Simulation summary

At the PBEsol+DMFT level, Ga₂Co (space group I4/mmm) shows a theoretical band gap of 0.00 eV.